Simulation summary

## BiSrLi(100) slab in Pnma, d_slab = 4.0 Å
MVS results
E_vac − E_VBM: 2.84 eV

## Mn3SnC in Pm-3m, P substituting for C, 1 in 8
DFT (r2SCAN) results
average DOS within approximately ±0.4 eV of the Fermi level: 0.564 states/eV per atom
DOS spin polarization near E_F: -39.62 %
maximum local spin moment: 3.550 Bohr magnetons

## RhMgSr2O6(100) slab in I4/m, d_slab = 8.3 Å
DFT (PBEsol) results
remark: not the ground state; doubtful
average DOS within approximately ±0.2 eV of the Fermi level: 0.501 states/eV per atom
DOS spin polarization near E_F: -16.87 %
maximum local spin moment: 0.990 Bohr magnetons

## RhV2C in P63/mmc
DFT (r2SCAN) results
a-axis length: 2.853 Å
c: 12.89 Å

## Ti6Ga2N in P4/mmm
HISS results
average DOS within approximately ±0.4 eV of the Fermi level: 0.672 states/eV per atom

## ordered Mg0.125Zn0.875S0.875Te0.125 in P1, neutral S-site vacancy (site 3 of 7), 32 atoms per supercell
DFT (r2SCAN) results
average outward displacement of the defect's nearest neighbors: -0.186 Å
max. displacement of host atoms: 0.758 Å

## RhAsP in P21/c, (001) surface, 5.5 Å film
DFT (PBEsol) results
surface energy γ: 1.31 J/m^2

## Ba4RhO6 in I4/mmm, La substituting for Ba (6-fold site), 1 in 12
N12 results
remark: doubtful: it includes the strain energy of another functional's geometry
substitutional energy: -2.60 eV

## CaS2C2O6F6 in R-3, sheet, 1 layer
mBEEF results
calculated energy gap: 7.26 eV

## PbTiSr2O6 in P21/c, neutral O-site vacancy (site 1 of 3), supercell size: 40 atoms, reference: pure elements
r2SCAN+rVV10 results
formation energy: 2.63 eV

## Mo2W2TaSi10 in I4/mmm
HSE03 results
average DOS within approximately ±0.4 eV of the Fermi level: 0.136 states/eV per atom

## VRh in P4/mmm, (101) surface, 8.7 Å film
rev-vdW-DF2 results
workfunction: 4.99 eV